When Sc substituting for Ru in CsCl-type ruthenium monosilicide in Pm3̄m (on 1 of 16 sublattice sites) is calculated with hybrid DFT (HSE06), the substitution energy is 3.04 eV.

When C2 Mo1 Sc1 in P6₃/mmc is calculated with DFT (PBEsol), the theoretical band gap is 0.00 eV.

We ran DFT (PBEsol) on the (112̄0) surface of Ni5 Pd1 in P6̄m2 (film 3.8 angstroms in thickness) and found that its density of states within about 0.2 eV of the Fermi level is 1.532 states/eV per atom, its spin polarisation near the Fermi level is -74.74 % and its largest spin moment on one atom is 0.876 μB.

When Pd substituting for Mg in akimotoite (MgSiO3) in R-3 (1 in 8) is calculated with DFT (r2SCAN), the lattice constant a is 4.744 Å, the lattice constant c is 13.74 Å, the mean distance from the doped site to its 6 nearest neighbours is 2.175 Å and the change in volume per atom is 1.888 %.

We ran DFT (PBEsol) on a neutral Zn monovacancy in Al6 Sr1 Zn2 in P4/mmm (supercell of 36 atoms) and found that its density of states within about 0.4 eV of the Fermi level is 0.431 states/eV per atom.

When Ba substituting for Cs in As2 Cs2 Ge1 in Ibam (dopant: Ba, 25%) is calculated with hybrid DFT (HSE06), the theoretical widest gap near the Fermi level is 1.021 eV and the theoretical gap between filled and empty levels is 0.000 eV.

When Mn substituting for Si (site 2 of 2) in alpha-strontium metasilicate (on 1 of 6 sublattice sites) is calculated with DFT (PBEsol), the substitution energy is 4.72 eV.

We ran DFT (r2SCAN) on ordered CoGe₀.₆₂₅Si₀.₃₇₅ in R3 and found that its lattice constant a is 6.360 Å and its lattice constant c is 15.67 Å.

We ran HSE03 on a sheet of NbMoS3Se in Pm (1 layer) (remark: doubtful) and found that its work function is 6.02 eV.

When the (100) surface of Mo1 Ni2 Si2 in P4/mbm (film 16.8 angstroms in thickness) is calculated with rVV10, the work function is 5.28 eV.

When neutral antisite Pd on the Pt sublattice (4-fold site) in Ca2 Ge4 Pd1 Pt3 in P4̄m2 (supercell of 30 atoms) is calculated with r2SCAN-L, the density of states within about 0.4 eV of the Fermi level is 0.459 states/eV per atom.

When Ge substituting for C (next to 3 Si and 1 Ta) in C4 Si1 Ta1 Ti2 in P3m1 (on 1 of 16 sublattice sites) is calculated with DFT (r2SCAN), the density of states within about 0.4 eV of the Fermi level is 0.228 states/eV per atom.

We ran hybrid DFT (HSE06) on the (0001) surface of Al2 Ge2 Yb1 in P3̄m1 (film 20.2 angstroms in thickness) (remark: doubtful: it includes the strain energy of another functional's geometry) and found that its surface energy is 0.85 J/m2.

We ran r2SCAN+rVV10 on the (010) surface of Cr1 Nb5 in Cmmm (film 13.4 angstroms in thickness) (remark: doubtful: it includes the strain energy of another functional's geometry) and found that its surface energy is 2.41 J/m2.

When Al1 Rb1 S2 in Ama2 is calculated with hybrid DFT (HSE06), the theoretical smallest direct gap is 4.257 eV.

We ran DFT (LDA) on C5 Nb1 Zr4 in I4/mmm and found that its formation energy is -0.91 eV/atom.

When MgTiPdIn in P4mm is calculated with DFT (r2SCAN), the lattice constant a is 3.094 Å and the lattice constant c is 7.578 Å.

We ran r2SCAN+rVV10 on Ni1 O4 Ta1 in I4₁md and found that its hole mass (harmonic mean over directions) is 3.213 m_e and its largest spin moment on one atom is 0.976 μB.

We ran AM05 on ordered Sn₀.₂₅Ge₀.₅Si₀.₂₅S₂ in P4̄ (remark: doubtful: it includes the strain energy of another functional's geometry) and found that its formation energy is -0.36 eV/atom.

We ran DFT (PBEsol) on the (101̄0) surface of Co1 S2 Ti6 in P6̄2m (film 11.6 angstroms in thickness) and found that its surface energy is 1.64 J/m2.

When ScZr2N3 in P-3m1 is calculated with SevenNet-0 (machine-learned potential), the volume is 12.0 Å³/atom.

When the (10-11) surface of TiPt2Al4 in R-3m (10.9 Å film) is calculated with DFT (r2SCAN), the work function is 4.48 eV.

We ran hybrid DFT (HSE06) on Pd substituting for Al (site 2 of 2) in D022 TiAl3 in I4/mmm (1 in 27) and found that its density of states within about 0.4 eV of the Fermi level is 0.414 states/eV per atom.

We ran DFT (PBEsol) on Cl substituting for S in stannic sulfide in I4₁/amd (on 1 of 16 sublattice sites) and found that its lattice constant a is 7.346 Å, its lattice constant c is 10.32 Å, its mean distance from the doped site to its 3 nearest neighbours is 2.762 Å and its change in volume per atom is 0.340 %.